Calculated properties

Q: What does r2SCAN shifted to the HSE06 gap give for GaSbO4 [Cmmm]?
A: The n(0) is 1.94, the ε$_{∞}$ is 3.76, the n at 589 nm is 1.97, the long-wavelength birefringence is 0.091, the birefringence at 589 nm is 0.087 and the reciprocal dispersive power is 36.

Task: estimate the r²SCAN result for ZnAg$_{3}$Ca [I4mm].
Answer: hyperbolic window width 0.00 eV and absorptive part ε$_{2}$ of the interband dielectric function averaged from 800 to 2500 nm 35

Task: estimate the r2SCAN+U result for Mn$_{3}$YBa$_{2}$O$_{8}$ [P4/mmm].
Answer: shortest Mn–O bond length 1.96 Å, shortest Y–O bond length 2.41 Å and shortest Ba–O bond length 2.74 Å

Task: estimate the r²SCAN result for Y$_{3}$TeO$_{7}$ [Cmcm].
Answer: O 2p electron count per atom (filled states) 4.9 and oxygen 2p band centre (filled states only, Fermi level at zero) -4.66 eV

Q: What does r²SCAN give for GaPtLa [P$\bar{6}$m2]?
A: The average volume per atom is 22.9 Å3/atom.

Task: estimate the r²SCAN result for Co$_{2}$HfThH$_{6}$ [R$\bar{3}$m].
Answer: unscreened intraband plasma energy 2.34 eV, smallest principal Drude plasma energy ħω_p 2.15 eV, lowest volume plasmon energy E$_{p}$ 15.46 eV, solar energy absorption of an opaque layer 63 %, daylight transmission at 10 nm thickness 38 % and hyperbolic window width 0.00 eV

Q: What does r²SCAN give for Yb3CoSn6 [Cmcm]?
A: The average volume per atom is 24.2 Å3/atom.

Task: estimate the r²SCAN result for Al$_{5}$Pd$_{2}$TiHf$_{2}$ [P4/mbm].
Answer: absorptive part ε$_{2}$ of the interband dielectric function averaged from 800 to 2500 nm 41

Task: estimate the r²SCAN result for Ga$_{3}$FeBa [Pm$\bar{3}$m].
Answer: d ln μ/d ln V of the magnetic moment μ 1.90 and bulk modulus of elasticity 61.8 GPa

Q: What does r²SCAN give for Ni$_{6}$SiB$_{2}$ [Immm]?
A: The average volume per atom is 9.3 Å3/atom.

Q: What does r²SCAN give for NiCo [P$\bar{3}$m1]?
A: The ρλ along the worst axis is 10.4 ×10⁻¹⁶ Ω m² and the transport spin polarization is 55 %.

Q: What does r2SCAN+U give for Na6NpO6 [R-3]?
A: The m(Np) is 1.09 μ_B and the m(O) is -0.05 μ_B.

Task: estimate the r²SCAN result for PtZnSbO$_{6}$ [P$\bar{3}$1c].
Answer: ρλ along the worst axis 47.5 ×10⁻¹⁶ Ω m² and transport spin polarization -98 %

Task: estimate the r²SCAN result for InNb6Te3Se5 [P-6].
Answer: absorptive part of the interband relative permittivity at 3 eV 14 and absorptive part of the interband relative permittivity at 5 eV 13

Q: What does r²SCAN give for InMn$_{2}$Na$_{3}$Se$_{6}$ [C2/m]?
A: The selenium 4p band centre (filled states only, Fermi level at zero) is -2.62 eV.

Q: What does r²SCAN give for Y4Rh5In [P4/mmm]?
A: The absorptive part of the interband relative permittivity at 3 eV is 9.3 and the absorptive part of the interband relative permittivity at 5 eV is 9.8.

Task: estimate the HSE result for KH$_{2}$PO$_{4}$ [Fdd2].
Answer: computed band gap 7.42 eV
In experiments on KH2PO4 (I-42d), the band gap is 7.0 eV (298 K).

Q: What does r2SCAN+rVV10 give for TbOI [P4/nmm]?
A: The electron effective mass in the ab plane is 2.1 m₀ and the m$_{e}$* along c is 1.1 m₀.

Task: estimate the r²SCAN result for Zn$_{2}$PtMn [I4/mmm].
Answer: mean Bader basin volume V$_{Bader}$ of Mn 11.2 Å³, mean Bader basin volume V$_{Bader}$ of Pt 21.0 Å³ and mean Bader basin volume V$_{Bader}$ of Zn 12.3 Å³

Q: What does r²SCAN give for ZrInCuS$_{3}$ [P2$_{1}$/m]?
A: The shortest Cu–S bond length is 2.30 Å, the shortest Zr–S bond length is 2.51 Å and the shortest In–S bond length is 3.14 Å.

Task: estimate the r²SCAN result for Al$_{2}$Pt$_{3}$Pd$_{2}$ [C2/m].
Answer: intraband plasma frequency 4.86 eV, Fermi velocity v$_{F}$ (rms) 5.48 ×10⁵ m/s, ρλ 12.5 ×10⁻¹⁶ Ω m², ω$_{p}$,min 4.54 eV, max. plasma freq. 5.14 eV and ρλ along the most favorable axis 11.6 ×10⁻¹⁶ Ω m²

Q: What does r²SCAN give for Ag$_{5}$Cl$_{2}$F$_{5}$ [P$\bar{1}$]?
A: The DOS at E$_{F}$ is 0.17 per eV per atom.

Q: What does r2SCAN+rVV10 give for Al$_{2}$BaTe$_{4}$ [Cccm]?
A: The E$_{f}$ is -1.06 eV atom⁻¹.

Task: estimate the r²SCAN result for PtPdY$_{2}$ [Pmn2$_{1}$].
Answer: shear modulus G 31.8 GPa, Young's modulus 86.2 GPa, ν 0.36, density ρ 8.99 g/cc, bulk modulus of elasticity 98.6 GPa and universal elastic anisotropy index 0.49

Q: What does r²SCAN give for Cu$_{2}$SrSb$_{2}$ [P4/nmm]?
A: The absorptive part of the interband relative permittivity at 0.5 eV is 30, the absorptive part of the interband relative permittivity at 0.75 eV is 18, the absorptive part of the interband relative permittivity at 1 eV is 12, the absorptive part of the interband relative permittivity at 1.25 eV is 5.6, the absorptive part of the interband relative permittivity at 1.5 eV is 3.8 and the absorptive part of the interband relative permittivity at 2 eV is 5.7.

Q: What does r²SCAN give for pyrochlore Ru$_{2}$Sm$_{2}$O$_{7}$?
A: The total moment (4f moments not included) is 0.00 μB per formula unit.

Task: estimate the r²SCAN result for Zr$_{6}$CS$_{3}$ [P2$_{1}$/c].
Answer: Zr 4d electron count per atom (filled states) 3.1, zirconium 4d band centre (filled states only, Fermi level at zero) -2.68 eV, C 2p electron count per atom (filled states) 3.3, carbon 2p band centre (filled states only, Fermi level at zero) -3.53 eV, S 3p electron count per atom (filled states) 4.4 and sulfur 3p band centre (filled states only, Fermi level at zero) -5.99 eV

Task: estimate the r²SCAN result for Sc2NiGa [Fm-3m].
Answer: mean Bader charge on scandium atoms 1.47 e, mean Bader charge on nickel atoms -1.43 e and mean Bader charge on gallium atoms -1.52 e

Task: estimate the r2SCAN+rVV10 result for RaTlBi [P3m1].
Answer: electron effective mass in the ab plane 0.23 m₀ and m$_{e}$* along c 0.73 m₀

Q: What does r²SCAN give for CsReOF6 [P21/c]?
A: The average volume per atom is 17.0 Å3/atom.

Q: What does r²SCAN give for Cu$_{2}$CaP$_{4}$ [Fddd]?
A: The DOS at E$_{F}$ is 0.13 per eV per atom.

Q: What does r²SCAN give for SnCuEr [P6$_{3}$/mmc]?
A: The Er 5d electron count per atom (filled states) is 2.2, the erbium 5d band centre (filled states only, Fermi level at zero) is -2.56 eV, the Cu 3d electron count per atom (filled states) is 9.7, the copper 3d band centre (filled states only, Fermi level at zero) is -3.28 eV, the Sn 5s electron count per atom (filled states) is 1.3 and the tin 5s band centre (filled states only, Fermi level at zero) is -8.07 eV.